Formula, Space group, System, Theory, Result
GaInTe5(100) surface, I-4, 7.9 Å thick layer, PBEsol, calculated Eg (direct) 1.198 eV
ordered Hg0.2Zn0.8Se0.2S0.4Te0.4, R3m, -, PET-OMAD-S (machine-learned potential), V/N 24.2 Å^3/atom
alpha-ZrNI, Pmmn, "sheet, 1 layer", PBE0@PBE, electron affinity 3.60 eV
ScVGe2Si2, Amm2, "(010) surface, 7.3 Å film", PBEsol, surface energy per unit area 1.62 J m-2